Computed values

Compound  Space group  Method  Remark  Cell volume per atom [Å3/atom]
ordered MoS0.25Se1.75  P3m1  GFN1-xTB (tight binding)  doubtful: it relaxed to a cell whose proportions differ from the given one's by over 8%  20.0